DFT results

LAK with a full core hole on r2SCAN geometries run on amorphous InGaZnO4 of low density (4.75 g/cm³), O atom (neighbours In at 2.13 Å (which has 4 O), In at 2.13 Å (5 O), Zn at 2.17 Å (4 O), In at 2.27 Å (5 O); 2.28 Å from the defect) at an O vacancy (charge +2; the missing O was bonded to 3 In and 1 Ga; nearest metals In at 2.4 Å, In at 2.6 Å, Ga at 2.7 Å, In at 3.0 Å and Zn at 3.6 Å) (remark: such values missed their lab check; a learned potential made the glass; the structure isn't a minimum in HSE06; includes a lasting rearrangement of the glass) finished: chemical shift of the O K absorption edge onset vs. the same atom with the defect absent = -0.33 eV, O K-edge NEXAFS centroid shift referenced to the same atom without the defect = -0.43 eV